First-principles data

We ran PBEsol on 6H-SiC (P63mc) (started as P63mc) and found that its energy relative to zinc blende is -1.13 meV atom⁻¹.

When wurtzite cadmium selenide (P63mc) is calculated with Stillinger-Weber (force field), the energy relative to zinc blende is 0.00 meV atom⁻¹.